DFT results

ordered Mg<sub>0.5</sub>Zn<sub>0.5</sub>Se (Pna2<sub>1</sub>, orthorhombic) by r2SCAN+rVV10 -> magnetic moment 0.00 μB/atom